{"compound": "MgS2", "space_group": "Pa-3", "system": "temperature: 300, doping: 20", "method": "r2SCAN meta-GGA", "complexity factor with 10²⁰ holes per cm³ at 300 K": 5.6, "peak power factor with holes at 300 K for 10 fs [μW/(cm K²)]": 22.5, "peak power factor with holes at 300 K for 10 fs along the best axis [μW/(cm K²)]": 22.5, "ratio of the best axis's peak power factor with holes at 300 K to the worst axis's at that doping": 1.0}